HSE06+D3(BJ) run on monoclinic C28H32CdO9 (space group C2), at p = 3 GPa finished: calculated band gap = 3.5 eV
SevenNet-l3i5 (machine-learned potential) run on tetragonal Ba2CdH6 (space group I4/mmm) finished: bulk modulus = 37 GPa
PET-OMAD-S (machine-learned potential) run on hexagonal BaAl2Ga2O7 (space group P6_3/m), at p = 3 GPa finished: volume = 12 Å³ per atom
N12 run on orthorhombic ordered Ti2NiSi1.5Ge0.5 (space group Amm2) finished: volume = 14 Å³ per atom